DFT results

KPdCrF₆ (F4̄3m, no. 216) / r2SCAN+U+rVV10 / ρ 3.89 g/cm³ / energy relative to the most stable decomposition products 42 meV per atom
Tl3InAs2 (P-1), no spin / r2SCAN+rVV10 / ρ 8.42 g/cm³ / cohesion energy 2.74 eV per atom / density of states at the Fermi energy 0.035 per eV per atom
Rb6Fe2Ge5As7 (Cm) / r²SCAN / ρ 4.53 g/cm³ / energy relative to the most stable decomposition products 79 meV per atom / cohesion energy 3.01 eV per atom
KLaGeS4 (P21) / r2SCAN+rVV10 / ρ 3.43 g/cm³ / energy relative to the most stable decomposition products -26 meV per atom / cohesion energy 4.60 eV per atom